Computed values

a free-standing (010) slab of monoclinic (P21/c) ZrO2 with 6 cation layers (with 3 H2O taken up on each face per 27 Å² cell) was studied in r2SCAN+rVV10 (remark: not checked against measurements), where its mean Bader charge on H2O at the surface with no bonds to cations equals -0.01 e.